Simulation summary

Crystal & Symmetry & System & Method & Remark & Result & lab value \\
\hline
Mg8LaZn4 & No. 139 & neutral Mg vacancy (12-fold site), 52 atoms/cell & vdW-DF2 & - & electronic density of states near the Fermi level (within about 0.4 eV) 0.427 states/eV per atom & - \\
TiMo3S6Te2 & No. 1 & neutral native Te interstitial, supercell size: 24 atoms, reference: pure elements & DFT-LDA & doubtful: it includes the strain energy of another functional's geometry & formation enthalpy 2.3 eV & - \\
(010)-oriented KCaBrI2 surface & No. 11 & 4.6 Å thick film & DFT-LDA & - & electron affinity (EA) 2.4 eV & - \\
AcOBr & P4/nmm & (100) surface, 4.3 Å film & HSE12 & - & calculated minimum direct band gap 5.748 eV & - \\
SrAl4O7 & No. 15 & Mo-for-Sr substitution, sublattice concentration 1/4 & PBEsol0 & - & calculated widest band gap in the vicinity of the Fermi level 3.949 eV; calculated occupied-unoccupied gap 3.949 eV; total spin magnetic moment of the cell 4 Bohr magnetons; highest spin magnetic moment among all atomic sites 2.574 Bohr magnetons & SrAl4O7 (C2/c): optical gap 5.11 eV (powder, doped with 15% Dy3+, combustion synthesis, UV absorption) \\
(110)-oriented MnGa2O4 surface & No. 12 & 11.5 Å thick film & HSE06 hybrid DFT & not the ground state & mean distance to the closest neighbouring atom 1.885 Å; z_max − z_min of the slab's atomic positions 10.30 Å; shortest nearest-neighbor distance 1.789 Å & - \\
(001)-oriented Ti3Rh2Pt2 surface & No. 12 & 6.3 Å thick film & SG4 & - & workfunction 4.4 eV & - \\
La4InGa3O12 & No. 2 & - & r2SCAN meta-GGA & - & mixing enthalpy with respect to Pnma LaInO3 and Pnma LaGaO3 18.12 meV atom⁻¹ & - \\
ZrCuSn & P-6m2 & - & HSE06 hybrid DFT & doubtful: it includes the strain energy of another functional's geometry & enthalpy of formation -0.4 eV per atom & - \\
Ir3Ni5Si8 & No. 8 & Ru-for-Ir substitution (6-fold site), sublattice concentration 1/6 & HISS & - & electronic density of states near the Fermi level (within about 0.4 eV) 0.127 states/eV per atom & - \\
(10-10)-oriented Sc2Ni3Zn surface & No. 194 & 4.3 Å thick film & HSE06 hybrid DFT & - & electronic density of states near the Fermi level (within about 0.2 eV) 0.442 states/eV per atom & - \\
Sc2In3Ga3N8 & No. 8 & neutral N vacancy (site 6 of 8), supercell size: 32 atoms, reference: pure elements & r2SCAN meta-GGA & - & formation enthalpy 2.5 eV & - \\
Ca4IrO6 & No. 167 & Si-for-O substitution, sublattice concentration 1/24 & r2SCAN meta-GGA & - & total spin magnetic moment of the cell 2 Bohr magnetons; highest spin magnetic moment among all atomic sites 0.425 Bohr magnetons & - \\
stibnite (Sb2S3) & - & Se-for-Sb substitution (5-fold site), sublattice concentration 1/16 & rVV10 & - & ΔE_sub 2.0 eV & - \\
Sr2Pt4Zn3In & No. 115 & Ga-for-In substitution, sublattice concentration 1/4 & r2SCAN meta-GGA & - & ΔE_sub -0.4 eV & - \\
(111)-oriented antifluorite Mg2Ge surface & No. 225 & 14.7 Å thick film & DFT-LDA & - & E_vac − E_VBM 3.3 eV & - \\
Ca3Au6Si2Ge4 & No. 42 & - & DFT (PBEsol) & - & mass density 9.269 g/cc; mean distance to the closest neighbouring atom 2.621 Å; a-axis lattice constant 6.229 Å; unit-cell edge length b 18.58 Å; cell parameter along the c axis 10.21 Å; mean bond length at the Ge site for 5-fold coordination 2.575 Å & - \\
Ga4SeSTe4 & No. 8 & - & r2SCAN meta-GGA & - & m_h* (harmonic average over directions) 0.441 mₑ; Voigt–Reuss–Hill shear modulus 18.02 GPa; Young's modulus E in the Hill approximation 44.17 GPa; mixing enthalpy with respect to Imm2 Ga2SeTe2 and Imm2 Ga2STe2 0.591 meV atom⁻¹; ν_H 0.226; polycrystalline longitudinal elastic wave velocity v_l 3.180 km s⁻¹ & - \\
YRu2GeSi & - & (100)-oriented slab, approx. thickness 8 Å, Fe instead of the outermost Ru & r2SCAN meta-GGA & doubtful & workfunction 4.2 eV & - \\
KNaPdS2 & Cmc21 & neutral K interstitial, 50-atom cell, from the pure elements & DFT (PBEsol) & - & formation enthalpy 0.7 eV & - \\
TlCdCrCl6 & P312 & (11-20) surface, 9.7 Å film & r²SCAN+rVV10 & - & highest spin magnetic moment among all atomic sites 2.815 Bohr magnetons & - \\
Ca3MnGa3Ge2 & P-62m & (10-10) surface, 18.1 Å film & HISS & - & magnetic moment 0.5 μ_B/atom & - \\
Sc2CuSe & No. 11 & Te-for-Se substitution, sublattice concentration 1/8 & r²SCAN+SOC & doubtful: it includes the strain energy of another functional's geometry & ΔE_sub 1.5 eV & - \\
Nb3SBr7 & P3m1 & sheet, 2 layers & DFT-LDA & doubtful & E_vac − E_VBM 6.1 eV & - \\